First-principles data

Li12Ag6In (0001) surface [R-3] by r2SCAN (remark: on (0001), O next to Li, H to Ag and Li) → energy barrier for H2O dissociation from the molecularly adsorbed state (r²SCAN) 0.19 eV, r²SCAN co-adsorption energy of adjacent H2O fragments -2.38 eV, r2SCAN transition-state energy for H2O dissociation -0.628 eV
ZrTaC2 [R-3m], (10-14) surface by r2SCAN (remark: on (10−14), O next to Zr, H to C and Zr) → energy barrier for H2O dissociation from the molecularly adsorbed state (r²SCAN) 0.36 eV, r2SCAN transition-state energy for H2O dissociation -0.363 eV